Simulation summary

Q: What does MACE-MPA-0 (machine-learned potential) give for the Ga4AlP3As2(11-20) surface (R3m) (7.8-Å-thick slab)?
A: The surface formation energy is 0.66 J/m2.

Q: What does DFT (LDA) give for the ordered Ba0.5Ca0.5As(11-20) surface (P-6m2) (7.1-Å-thick slab) (remark: doubtful: it includes the strain energy of another functional's geometry)?
A: The surface formation energy is 0.86 J/m2.

Task: estimate the DFT-PBEsol result for the MgWRh2(110) surface (P4/mmm) (6.1-Å-thick slab).
Answer: surface formation energy 2.31 J/m2

Q: What does optPBE-vdW give for the Ti4RuAlN2(11-20) surface (P-6m2) (7.3-Å-thick slab) (remark: doubtful: it includes the strain energy of another functional's geometry)?
A: The surface formation energy is 2.38 J/m2.

Task: estimate the DFT-HSE06 result for the (110) surface of CdSbO2Cl (P21/m) (9.9 Å film).
Answer: surface formation energy 0.33 J/m2

Task: estimate the DFT-PBEsol result for the (110) surface of Ca3PbH2 (Cmcm) (13.9 Å film).
Answer: surface formation energy 0.86 J/m2

Q: What does HISS give for the BaOsF6(11-20) surface (R-3) (7.5-Å-thick slab) (remark: doubtful: it includes the strain energy of another functional's geometry)?
A: The surface formation energy is 0.17 J/m2.

Q: What does r²SCAN+rVV10+SOC give for the MgPdGa(100) surface (Pnma) (5.8-Å-thick slab) (remark: doubtful: it includes the strain energy of another functional's geometry)?
A: The surface formation energy is 1.27 J/m2.

Task: estimate the HSE12 result for the Zr2PtSi2(100) surface (Immm) (3.8-Å-thick slab) (remark: doubtful: it includes the strain energy of another functional's geometry).
Answer: surface formation energy 2.40 J/m2

Task: estimate the CHGNet 0.3.0 (machine-learned potential) result for the Gd2AgZn(110) surface (P4/mmm) (5.1-Å-thick slab).
Answer: surface formation energy 0.57 J/m2

Task: estimate the SevenNet-l3i5 (machine-learned potential) result for a (110) slab of platinum (Pt) (I4/mmm) (16.6-Å-thick slab).
Answer: surface formation energy 1.33 J/m2
Measurements on Pt (phase not stated) find a mean surface energy of 2.28 J/m² (at melting point).

Q: What does SG4 give for the (11-20) surface of Sr2PdAl (R3m) (8.7 Å film) (remark: doubtful: it includes the strain energy of another functional's geometry)?
A: The surface formation energy is 0.70 J/m2.

Q: What does MS-PBEl give for the LaRhCuZn(11-20) surface (R3m) (6.4-Å-thick slab) (remark: doubtful: it includes the strain energy of another functional's geometry)?
A: The surface formation energy is 1.13 J/m2.

Q: What does DFT-r2SCAN give for the Cs2GeF2Cl4(100) surface (I4/mmm) (14.0-Å-thick slab)?
A: The surface formation energy is 0.12 J/m2.

Task: estimate the DFT-r2SCAN result for the (100) surface of Sc2In3 (P4/m) (17.7 Å film).
Answer: surface formation energy 1.06 J/m2

Task: estimate the PET-OMat-S (machine-learned potential) result for the V3CrMn(001) surface (Cmcm) (6.1-Å-thick slab).
Answer: surface formation energy 2.89 J/m2